Calculations on TiAlN₂ (001) [rock salt (100)] deposited on SrSi₆N₈ (100) with r2SCAN+rVV10 (remark: this method failed a lab check: work of separation) yield an interface separation energy of 2.53 J m⁻². Calculations on Pd (001) on top of β-gallia-structured Al₂O₃ (100) with r2SCAN+rVV10 (remark: this method failed a lab check: a work of adhesion's change between two substrates) yield a work of interfacial separation per unit area of 0.86 J m⁻², a metal–substrate work of adhesion W_a (not exceeding 2σ_metal) of 0.86 J m⁻² and a wetting angle θ of 126 °. As measured, Pd on Al2O3 (α) has a work of adhesion of 1.52 J/m² ((0001) face, liquid metal, in vacuum, sessile drop contact angle). Calculations on BP (100) deposited on ScAlN₂ (010) [wurtzite (10-10)] with r2SCAN+rVV10 yield an interface separation energy of 2.85 J m⁻², a shortest interfacial contact distance of 1.37 angstrom and a dipole potential step across the interface of 3.53 eV. With r2SCAN+rVV10, we obtain for bcc W (110) deposited on GaTe (201̄) (remark: this method failed a lab check: work of separation) an interface separation energy of 1.52 J m⁻². Calculations on As (0001) deposited on CuSe₂ (010) with r2SCAN+rVV10 yield an interface separation energy of 0.36 J m⁻², a shortest interfacial contact distance of 3.13 angstrom and a V_CPD of -0.68 eV. Calculations on Ti (101̄0) deposited on Ba₃W₂O₉ (112̄0) with r2SCAN+rVV10 (remark: this method failed a lab check: work of separation) yield an interface separation energy of 1.78 J m⁻². Calculations on NiO (100) deposited on MgSiAs₂ (001) with r2SCAN+rVV10 yield an interface separation energy of 1.00 J m⁻², a shortest interfacial contact distance of 2.02 angstrom and a dipole potential step across the interface of -1.08 eV. Calculations on NiAl (110) deposited on rhombohedral BaTiO₃ (112̄0) with r2SCAN+rVV10 (remark: this method failed a lab check: work of separation) yield an interface separation energy of 1.31 J m⁻². With r2SCAN+rVV10, we obtain for TaS₂ (0001) deposited on Cu₆Sn₅ (110) an interface separation energy of 1.10 J m⁻², a shortest interfacial contact distance of 2.18 angstrom and a V_CPD of 1.72 eV. Calculations on Sn (110) deposited on GaGeTe (0001) with r2SCAN+rVV10 (remark: this method failed a lab check: work of separation) yield an interface separation energy of 0.29 J m⁻². With r2SCAN+rVV10, we obtain for Ta (110) on top of Ta₂O₅ (111) (remark: this method failed a lab check: a work of adhesion's change between two substrates) a work of interfacial separation per unit area of 2.34 J m⁻², a metal–substrate work of adhesion W_a (not exceeding 2σ_metal) of 2.34 J m⁻² and a wetting angle θ of 101 °. With r2SCAN+rVV10, we obtain for Fm-3m ZrB12(100) on 4H SiC(11-20) (remark: this method failed a lab check: work of separation) an interface separation energy of 3.73 J m⁻². Calculations on HfSiO₄ (100) deposited on AgGaSe₂ (101) with r2SCAN+rVV10 yield an interface separation energy of 0.41 J m⁻², a shortest interfacial contact distance of 1.93 angstrom and a dipole potential step across the interface of -0.13 eV. With r2SCAN+rVV10, we obtain for SrS (100) deposited on AgGaS₂ (101) an interface separation energy of 0.58 J m⁻², a shortest interfacial contact distance of 2.49 angstrom and a dipole potential step across the interface of -1.57 eV. Calculations on Al₃Sc (111) on top of Al-terminated Ti₂AlC (0001) with r2SCAN+rVV10 yield a work of interfacial separation per unit area of 2.30 J m⁻², a metal–substrate work of adhesion W_a (not exceeding 2σ_metal) of 2.30 J m⁻², a wetting angle θ of 58 ° and a film–substrate separation of 2.39 angstrom. Calculations on SrSb₂O₆ (101̄1) deposited on MgAl₂Se₄ (0001) with r2SCAN+rVV10 yield an interface separation energy of 0.30 J m⁻², a shortest interfacial contact distance of 3.04 angstrom and a dipole potential step across the interface of 0.46 eV. With r2SCAN+rVV10, we obtain for CuAu (101) on top of Ta₂O₅ (110) (remark: this method failed a lab check: a work of adhesion's change between two substrates) a work of interfacial separation per unit area of 0.87 J m⁻², a metal–substrate work of adhesion W_a (not exceeding 2σ_metal) of 0.87 J m⁻² and a wetting angle θ of 112 °. Calculations on P213 FeSi(100) on P42/mnm SnO2(100) with r2SCAN+rVV10 yield an interface separation energy of 2.10 J m⁻², a shortest interfacial contact distance of 1.65 angstrom and a dipole potential step across the interface of -1.45 eV. Calculations on Pm-3m TiRe(110) on C2/m Al2O3(100) with r2SCAN+rVV10 (remark: this method failed a lab check: work of separation) yield an interface separation energy of 1.00 J m⁻². With r2SCAN+rVV10, we obtain for Pd (001) on top of baddeleyite-structured ZrO₂ (001) (remark: this method failed a lab check: a work of adhesion's change between two substrates) a work of interfacial separation per unit area of 1.46 J m⁻², a metal–substrate work of adhesion W_a (not exceeding 2σ_metal) of 1.46 J m⁻² and a wetting angle θ of 108 °. Calculations on Ir₂P (100) deposited on TiSi₂ (111) [Fddd] with r2SCAN+rVV10 yield an interface separation energy of 5.03 J m⁻², a shortest interfacial contact distance of 2.22 angstrom and a V_CPD of 0.80 eV. With r2SCAN+rVV10, we obtain for I4/mmm K2HgO2(001) on Fm-3m RbH(100) an interface separation energy of 0.19 J m⁻², a shortest interfacial contact distance of 2.75 angstrom and a dipole potential step across the interface of -0.51 eV. With r2SCAN+rVV10, we obtain for TiAlN₂ (001) [rock salt (100)] deposited on YB₆ (111) an interface separation energy of 1.88 J m⁻², a shortest interfacial contact distance of 1.57 angstrom and a V_CPD of -2.57 eV. Calculations on Sm (0001) deposited on Ca₂AsI (101̄4) with r2SCAN+rVV10 (remark: this method failed a lab check: work of separation) yield an interface separation energy of 1.03 J m⁻². Calculations on I4/mcm Zr2Si(101) on P63/mmc Pt2B(0001) with r2SCAN+rVV10 yield an interface separation energy of 4.20 J m⁻², a shortest interfacial contact distance of 2.39 angstrom and a V_CPD of -2.09 eV. Calculations on RuAl (110) on top of WB (112) with r2SCAN+rVV10 yield a work of interfacial separation per unit area of 4.66 J m⁻², a metal–substrate work of adhesion W_a (not exceeding 2σ_metal) of 4.66 J m⁻², a wetting angle θ of 43 ° and a film–substrate separation of 1.73 angstrom. Calculations on Ti₂GaN (101̄0) deposited on BaSiF₆ (112̄0) with r2SCAN+rVV10 (remark: this method failed a lab check: work of separation) yield an interface separation energy of 0.31 J m⁻². Calculations on Al (001) on top of Al-terminated V₂AlC (0001) with r2SCAN+rVV10 (remark: this method failed its lab check) yield a work of interfacial separation per unit area of 2.26 J m⁻², a metal–substrate work of adhesion W_a (not exceeding 2σ_metal) of 2.26 J m⁻² and a wetting angle θ of 28 °. With r2SCAN+rVV10, we obtain for P-3m1 MgCl2(0001) on F-43m ZnS(110) an interface separation energy of 0.16 J m⁻², a shortest interfacial contact distance of 3.37 angstrom and a dipole potential step across the interface of -0.06 eV. Calculations on Bi₂MoO₆ (100) deposited on cubic ZnS (100) with r2SCAN+rVV10 yield an interface separation energy of 1.07 J m⁻², a shortest interfacial contact distance of 1.95 angstrom and a dipole potential step across the interface of -1.32 eV. With r2SCAN+rVV10, we obtain for TaN (101̄1) [P6̄2m] deposited on BaSe₃ (001) (remark: this method failed a lab check: work of separation) an interface separation energy of 2.48 J m⁻². With r2SCAN+rVV10, we obtain for NiAs (101̄0) deposited on LaCuOSe (100) (remark: this method failed a lab check: work of separation) an interface separation energy of 0.69 J m⁻².